Calculated properties

[HSE06 ΔSCF on r2SCAN geometries] amorphous Ga-Zn-O with Ga:Zn = 1:1, Ga atom (neighbours O at 1.81, 1.83 and 1.88 Å; H at 1.60 Å; nearest metal Zn at 2.89 Å; 1.53 Å from the defect) at an O vacancy holding two H (charge +2; as one H on metal and a hydroxyl; the missing O was bonded to 2 Ga and 1 Zn; nearest metals Ga at 1.5 Å, Zn at 2.4 Å, Ga at 2.5 Å, Zn at 3.1 Å and Zn at 3.3 Å) (remark: not checked against measurements; a learned potential made the glass; without the cell's charged background, about 0.2 eV higher per unit of positive charge): gallium 2p core-level binding energy minus its mean value in the film without defects = 0.31 eV
[LAK ΔSCF on r2SCAN geometries] a-InGaZnO₄ cooled at a rate of 3 × 10¹² K/s, metal with a share of the trapped electrons at an O vacancy (charge 0) (remark: not checked against measurements; a learned potential made the glass): mean Ga 2p core-level binding-energy shift over 20 Ga sites (relative to the Ga mean in the defect-free film) = -0.41 eV, minimum Ga 2p core-level binding-energy shift over 20 Ga sites (relative to the Ga mean in the defect-free film) = -0.93 eV, Ga 2p core-level binding energy shift relative to the Ga average in the defect-free film (maximum over 20 sites where the atom is Ga) = 0.11 eV, 1σ spread of the Ga 2p core-level binding-energy shift over 20 sites where that atom is Ga = 0.28 eV